DFT results

| compound | symmetry | system | method | result |
|---|---|---|---|---|
| Mg5In | R32 | (10-10) surface, 6.3 Å film | HSE | work function φ 3.5 eV |
| triclinic Cd₂AuAg₃O₈ | P1̄ | - | r²SCAN | mixing enthalpy with respect to I41/a Ag₂CdO₄ and I41/a Au₂CdO₄ -3.617 meV atom⁻¹ |
| ScBi2S4Br | C2/m | neutral Bi vacancy, 48-atom cell, from the pure elements | r²SCAN | E_f 4.5 eV |
| orthorhombic Ru₂MoZr₃Si₃ | Amm2 | - | r²SCAN | density of states within about 0.4 eV of the Fermi energy 0.342 states/eV per atom |